compound; symmetry; method; result
GdYF6; P-6; r2SCAN+SOC; "orbital moments (spins along c, Gd) 0.013 μB; orbital moments (spins along a, Gd) 0.013 μB"
Ag2MnSnTe4; I-42m; r2SCAN+SOC; "orbital moments (spins along [0 −0.19 1], Mn) 0.030 μB; orbital moments (spins along a, Mn) 0.023 μB"